Calculated properties

Q: What does optB88-vdW//r²SCAN+rVV10 give for the reaction N-H* + Hf(NO3)4 → N-Hf(NO3)3* + HNO3 on β-Si$_3$N$_4$(0001) with surface group densities of 6.0 nm⁻² (OH) and 6.0 nm⁻² (NH) (1.50 nm² cell) (remark: r2SCAN+rVV10 missed its lab check on barriers; other bonds change too; the slab has a lower form)?
A: The transition-state energy (relative to the separated reactants) is 0.26 eV.

Q: What does rev-vdW-DF2//r²SCAN+rVV10 give for the reaction O-H* + Ru(acac)3 → O-Ru(acac)2* + Hacac (Ru(acac)3 = tris(acetylacetonato)ruthenium) at a full inhibitor layer of acetic acid (bound by AcOH + OH* → C2H3O2* + H2O; 3.4 per nm²), less one molecule per cell, on amorphous SiO$_2$ with 4.1 OH per 100 Å² of surface (1.45 nm² cell) (remark: not checked against measurements; one patch of a glass that a learned potential made; the slab has a lower form; the top may be a constrained point on the way into the layer)?
A: The transition-state energy (relative to the separated reactants) is 0.74 eV.